* Cd2Hg2Te3S (P1, No. 1): HSE06 hybrid DFT mixing enthalpy with respect to I-42d CdHgS2 and I-42d CdHgTe2 17.13 meV per atom